Computed values

HSE06 run on PtSbSe(11-20) (No. 156), 3.9 Å film (remark: doubtful) finished: work function = 4.97 eV
BEEF-vdW run on Ti5Si(10-10) (No. 155), 8.6 Å film finished: work function = 3.56 eV
BEEF-vdW run on GaZn2Sc3(11-20) (No. 164), 7.0 Å film finished: work function = 4.05 eV
PBEsol run on AlPdZr2(1 1 0) (No. 123), 6.4 Å film finished: work function = 3.93 eV
r²SCAN run on PdGaF6 (P-1), (010) surface, 3.7 Å film finished: work function = 9.78 eV
vdW-DF2 run on Sc2MgB6, film, in (10-10) orientation,, about 14 Å thick ({11-20} on the underlying hexagonal axes), with Y for the outermost Sc finished: work function = 3.16 eV
HSE03 run on TiMoAl2 (Imm2), (010) surface, 12.6 Å film finished: work function = 4.27 eV
optB88-vdW run on Al2PdPtLa(1 0 0) (No. 129), 4.4 Å film finished: work function = 3.02 eV
HSE06 run on ordered ScTe0.5S0.5(11-20) (No. 160), 7.5 Å film (remark: doubtful) finished: work function = 3.43 eV
HSE06 run on InIr2Mg(1 1 0) (No. 225), 6.7 Å film finished: work function = 4.59 eV
LDA run on MgCaP2Se6, neutral antisite Mg on the P sublattice in a sheet, 30-atom cell (remark: doubtful) finished: work function = 6.06 eV
PBEsol run on IrCaP, film, in (100) orientation,, about 8 Å thick (on the ordered crystal's own axes) finished: work function = 3.34 eV